Computed values

Formula  Space group  Theory  Remark  Result
Mg9In2Ga  P4/mmm  r2SCAN  -  11 component of the elastic stiffness tensor in Voigt notation 71.8 GPa; 12 component of the elastic stiffness tensor in Voigt notation 32.5 GPa; 13 component of the elastic stiffness tensor in Voigt notation 32.3 GPa; 33 component of the elastic stiffness tensor in Voigt notation 72.1 GPa; 44 component of the elastic stiffness tensor in Voigt notation 26.7 GPa; 66 component of the elastic stiffness tensor in Voigt notation 26.7 GPa
BaZrGeO5  C2/c, monoclinic  r2SCAN  elastically unstable  46 component of the elastic stiffness tensor in Voigt notation 24.2 GPa
Ge2SiAs3  C2/m, monoclinic  r2SCAN+rVV10  -  44 component of the elastic stiffness tensor in Voigt notation 24.2 GPa; 55 component of the elastic stiffness tensor in Voigt notation 20.5 GPa; 66 component of the elastic stiffness tensor in Voigt notation 31.3 GPa; 15 component of the elastic stiffness tensor in Voigt notation 15.2 GPa; 25 component of the elastic stiffness tensor in Voigt notation 8.3 GPa; 35 component of the elastic stiffness tensor in Voigt notation 19.3 GPa
Sr5As2P6  C2/m, monoclinic  r2SCAN+rVV10  -  44 component of the elastic stiffness tensor in Voigt notation 35.5 GPa; 55 component of the elastic stiffness tensor in Voigt notation 40.6 GPa; 66 component of the elastic stiffness tensor in Voigt notation 33.6 GPa; 15 component of the elastic stiffness tensor in Voigt notation -6.6 GPa; 25 component of the elastic stiffness tensor in Voigt notation 12.6 GPa; 35 component of the elastic stiffness tensor in Voigt notation 0.7 GPa
Y6Pd16Al7  Fm-3m, cubic  r2SCAN  -  11 component of the elastic stiffness tensor in Voigt notation 197 GPa; 12 component of the elastic stiffness tensor in Voigt notation 85.2 GPa; 44 component of the elastic stiffness tensor in Voigt notation 45.4 GPa
NiAuO2  P63/mmc, hexagonal  r2SCAN+U  -  11 component of the elastic stiffness tensor in Voigt notation 197 GPa; 12 component of the elastic stiffness tensor in Voigt notation 126 GPa; 13 component of the elastic stiffness tensor in Voigt notation 122 GPa; 33 component of the elastic stiffness tensor in Voigt notation 510 GPa; 44 component of the elastic stiffness tensor in Voigt notation 36.4 GPa
Mg2TiTaN4  P2/m, monoclinic  r2SCAN  -  46 component of the elastic stiffness tensor in Voigt notation -12.2 GPa
Mg3CuAg2In3  P-62m, hexagonal  r2SCAN  -  11 component of the elastic stiffness tensor in Voigt notation 125 GPa; 12 component of the elastic stiffness tensor in Voigt notation 46.8 GPa; 13 component of the elastic stiffness tensor in Voigt notation 50.5 GPa; 33 component of the elastic stiffness tensor in Voigt notation 75.1 GPa; 44 component of the elastic stiffness tensor in Voigt notation 25.0 GPa
Sr3PdGa10O20  C2/m, monoclinic  r2SCAN  -  11 component of the elastic stiffness tensor in Voigt notation 145 GPa; 12 component of the elastic stiffness tensor in Voigt notation 63.5 GPa; 13 component of the elastic stiffness tensor in Voigt notation 73.6 GPa; 22 component of the elastic stiffness tensor in Voigt notation 200 GPa; 23 component of the elastic stiffness tensor in Voigt notation 86.7 GPa; 33 component of the elastic stiffness tensor in Voigt notation 211 GPa
Sr3Ga3Ge2  Cmcm  r2SCAN  -  44 component of the elastic stiffness tensor in Voigt notation 30.7 GPa; 55 component of the elastic stiffness tensor in Voigt notation 41.9 GPa; 66 component of the elastic stiffness tensor in Voigt notation 32.1 GPa
CaMg7Cu5  Imm2, orthorhombic  r2SCAN  -  44 component of the elastic stiffness tensor in Voigt notation 14.4 GPa; 55 component of the elastic stiffness tensor in Voigt notation 17.2 GPa; 66 component of the elastic stiffness tensor in Voigt notation 25.7 GPa
Gd2Te4SO14  P-1, triclinic  r2SCAN  -  45 component of the elastic stiffness tensor in Voigt notation -1.5 GPa; 46 component of the elastic stiffness tensor in Voigt notation 3.5 GPa; 56 component of the elastic stiffness tensor in Voigt notation -0.8 GPa
FeSb2Se4  C2/m, monoclinic  r2SCAN+rVV10  -  44 component of the elastic stiffness tensor in Voigt notation 1.1 GPa; 55 component of the elastic stiffness tensor in Voigt notation 15.8 GPa; 66 component of the elastic stiffness tensor in Voigt notation 37.7 GPa; 15 component of the elastic stiffness tensor in Voigt notation 3.4 GPa; 25 component of the elastic stiffness tensor in Voigt notation 0.1 GPa; 35 component of the elastic stiffness tensor in Voigt notation 0.3 GPa
NaInMo2O8  P-1, triclinic  r2SCAN  -  11 component of the elastic stiffness tensor in Voigt notation 123 GPa; 12 component of the elastic stiffness tensor in Voigt notation 24.3 GPa; 13 component of the elastic stiffness tensor in Voigt notation 28.4 GPa; 22 component of the elastic stiffness tensor in Voigt notation 115 GPa; 23 component of the elastic stiffness tensor in Voigt notation 13.9 GPa; 33 component of the elastic stiffness tensor in Voigt notation 33.3 GPa
Ca2Mn(PO4)2·2H2O  P-1  r2SCAN+U  -  45 component of the elastic stiffness tensor in Voigt notation 0.3 GPa; 46 component of the elastic stiffness tensor in Voigt notation 2.5 GPa; 56 component of the elastic stiffness tensor in Voigt notation 3.2 GPa
Ca4AlSn3  Pmm2, orthorhombic  r2SCAN  -  44 component of the elastic stiffness tensor in Voigt notation 18.3 GPa; 55 component of the elastic stiffness tensor in Voigt notation 29.4 GPa; 66 component of the elastic stiffness tensor in Voigt notation 35.4 GPa